Computed values

Compound & System & Method & Remark & Result \\
\hline
sinoite (Si2N2O) & (V_Si–V_O) defect complex, charge 0, spin 1, about C1 symmetry & r²SCAN on HSE06 geometries & the ground state is unsure & integrated spin density summed over all N sites 1.93 electrons; integrated spin density summed over all O sites 0.02 electrons; integrated spin density summed over all Si sites 0.05 electrons \\
β-Si3N4 & point defect Si_i, charge -3, spin 1/2, about C3h symmetry & DD-PBE0 on HSE06 geometries & - & integrated spin density summed over all N sites 0.29 electrons; integrated spin density summed over all Si sites 0.71 electrons \\